First-principles data

| compound | case | method | remark | result |
|---|---|---|---|---|
| gas-phase dissociative ionization e⁻ + AlMe2(SMe) → AlMe(SMe)⁺ + CH3 + 2 e⁻ | - | r²SCAN-D4//ωB97X-D3(BJ) | not checked against measurements | thermochemical onset at 0 K 9.82 eV |
| wurtzite AlN co-doped with Hf on 2.08% of cation sites and C on 2.08% of anion sites | stress-free, one quasi-random Al47HfCN47 cell | HSE | - | longitudinal acoustic velocity along c (open circuit) 10.69 km s⁻¹ |
| reaction Hf(N(CH3)2)4(NH)* → Hf(N(CH3)2)4* + NH* on Hf/N-terminated HfN(100) | - | rev-vdW-DF2 | this method puts whole depositions too far uphill; the program warned about an electronic state | ΔrE for separately adsorbed species 1.81 eV |
| N adatom on freestanding monolayer MoS2 | coverage 0.72 per nm² | r²SCAN+rVV10 | - | min. d(N–S), adsorbate N to surface S 1.53 Å |
| non-crystalline In–Ga–Zn oxide with [In]:[Ga]:[Zn] = 3:1:2 | Ga atom (bonded to 4 O; 2.53 Å from the defect) at an O vacancy holding one H (charge -1; as H on metal; the missing O was bonded to 3 In; nearest metals In at 1.5 Å, In at 2.2 Å, Ga at 2.5 Å, In at 2.7 Å and In at 3.5 Å) | r²SCAN | not checked against measurements; a learned potential made the glass; it may ionize in a larger cell; metals trap two of the electrons, and in HSE06 such forms are almost never as stable as charge +1; includes a lasting rearrangement of the glass; without the cell's charged background, about 0.2 eV higher per unit of positive charge; with the core hole its sign may differ | initial-state gallium 1s core-electron binding energy minus its mean value in the film without defects 0.44 eV; Ga 1s binding energy shift without final-state effects, relative to the same atom in the absence of the defect 0.49 eV |
| amorphous SiO2 film surface with an areal OH density of 4.1/nm² | bis(ethylcyclopentadienyl)ruthenium adsorbed on a full inhibitor layer of benzotriazole (bound by benzotriazole + OH* → C6H4N3* + H2O; 2.1 per nm²), less one molecule per cell,, 1.45 nm² cell | ωB97M-V//r²SCAN+rVV10 | not checked against measurements; a better pose may have been missed; one patch of a glass that a learned potential made; the reference layer relaxed to a lower form; the slab has a lower form | adsorption energy of the intact molecule, negative when bound -1.01 eV |
| slab model of the orthorhombic Pca21 Hf0.5Zr0.5O2 (100) surface (free-standing, 8 cation layers) | polar axis c, Hf and Zr in alternate planes, in-plane lattice relaxed, with areas as cut, bare, faces named by its polarization as cut | r²SCAN+rVV10 | not checked against measurements; the film left that phase as it relaxed, and what it became depends on the search; the k-mesh can miss a band edge | IP of the P+ surface 8.33 eV; ionization energy of the negative polar surface 8.33 eV; EA of the positively polarized surface 3.88 eV; electron affinity E_vac − EC on the side with negative bound polarization charge 3.88 eV; calculated energy band gap (counting any surface states) 4.5 eV |
| gas-phase dissociative electron attachment e⁻ + Si(NEt2)(OMe)3 → Si(OMe)3⁻ + NEt2 | - | r²SCAN-D4//ωB97X-D3(BJ) | not checked against measurements | thermochemical onset at 0 K 2.73 eV |
| dissociative electron attachment to gas-phase VOCl3 yielding Cl⁻ and VOCl2 | - | r²SCAN-D4//ωB97X-D3(BJ) | not checked against measurements | thermochemical onset at 0 K 0.11 eV |
| gas-phase dissociative electron attachment e⁻ + Ga(MeCp)Me2 → Ga(MeCp)Me⁻ (rearranged) + CH3 | - | r²SCAN-D4//ωB97X-D3(BJ) | not checked against measurements | thermochemical onset at 0 K 1.42 eV |
| bare W(110) slab | reaction Ru(tmm)(CO)3 → Ru(tmm)(CO)2* + CO* (Ru(tmm)(CO)3 = tricarbonyl(trimethylenemethane)ruthenium) at a full inhibitor layer of 3-hexyne (bound by hexyne → C6H9* + ½ H2; 3.4 per nm²), 1.48 nm² cell, gas at 10 Pa | transition-state theory on optB88-vdW//r²SCAN+rVV10 | not checked against measurements; a higher saddle may lie on the way; with estimated vibrations | Arrhenius activation energy of the reaction from the adsorbed state at 250 °C 2.56 eV; log10(k/s⁻¹) from the adsorbed state at 250 °C -14.2; log10(k_rev/s⁻¹) at 250 °C -8.2; log10 of the probability of reaction per gas-surface collision at 250 °C -27.1 |
| pre-reactive complex for gas-phase ligand exchange between IrF6 and Al(CH3)3 to form Ir(CH3)F5 and Al(CH3)2F | quartet | PW6B95-D3(BJ)//ωB97X-D3(BJ) | not checked against measurements; strong spin-orbit coupling is left out | enthalpy relative to the separated reactants at 298 K -206.2 kJ/mol |
| SiClI2 on Si-terminated TaSi2(10-12) | - | rev-vdW-DF2 | - | q_Bader(ads) -0.45 e; work-function difference between the surface with and without the adsorbate, one adsorbate per 1.53 nm² 0.10 eV; upper end of the adsorbate's harmonic vibrational spectrum 475 1/cm |
| Si-Si scission by F⁻(aq) (Si model cluster: SiH2(OH)-SiH2OH) | 3 further explicit waters, etchant at 1 mol/L, associative path | ωB97M-V/SMD//B3LYP-D4 | this method missed its lab check | gas-phase electronic contribution to the activation free energy at 25 °C -95.4 kJ/mol; implicit solvation contribution to the free energy barrier at 25 °C 86.2 kJ/mol; ZPE part of the Gibbs barrier (25 °C) 12.4 kJ/mol; thermal enthalpy contribution to the Gibbs free energy of activation at 25 °C -5.0 kJ/mol; −TΔS‡ at 25 °C 64.3 kJ/mol |
| an isolated pair of neutral Ni atoms | lowest electronic state found, spin-unrestricted | scalar-relativistic r²SCAN | - | Nα − Nβ at R = 0.8 Å 4; Nα − Nβ at R = 0.9 Å 4; Nα − Nβ at R = 1 Å 4; Nα − Nβ at R = 1.1 Å 2; Nα − Nβ at R = 1.2 Å 2; Nα − Nβ at R = 1.3 Å 2 |
| non-crystalline In–Ga–Zn oxide with [In]:[Ga]:[Zn] = 2:3:1 | Ga atom (bonded to 6 O; to 5 O without the defect; 2.44 Å from the defect) at interstitial H (charge -1; as a hydroxyl; nearest metals Ga at 2.3 Å, Ga at 2.4 Å, Ga at 2.5 Å, In at 2.5 Å and In at 2.8 Å) | r²SCAN | such values missed their lab check; a learned potential made the glass; it may ionize in a larger cell; metals trap two of the electrons, and in HSE06 such forms are almost never as stable as charge +1 | ⁷¹Ga quadrupolar coupling constant C_Q 12.6 MHz; EFG asymmetry parameter η 0.51 |